1. Zr2ScB6 (R-3m): TPSS density of electronic states g(E) within roughly 0.4 eV on either side of the Fermi level 0.181 states/eV per atom
2. Ag3Ir (Pm-3m): DFT (LDA) density of electronic states g(E) within roughly 0.4 eV on either side of the Fermi level 0.723 states/eV per atom, alloy formation energy referenced to the Fm-3m phases of iridium and silver 426.8 meV per atom